TiTa3C [P21/m, monoclinic] was studied in r2SCAN meta-GGA, where its mean atomic volume equals 15.1 A^3/atom.
Within r2SCAN meta-GGA, Mn5Cu3 [P4/mmm] is found to have a mean atomic volume of 13.3 A^3/atom.
Bi2Sn3Te6 [R-3m] was studied in r²SCAN+rVV10, where its mean atomic volume equals 33.6 A^3/atom.
Within r²SCAN+rVV10, AgMo2AsS3 [Pm] is found to have a mean atomic volume of 19.5 A^3/atom.